We ran LDA on FePtCo2Mn8 [Pm] (remark: doubtful: it includes the strain energy of another functional's geometry) and found that its energy relative to the composition-weighted average of FeCoMn4 and PtCoMn4 in their P21/m forms is 2.352 meV/atom.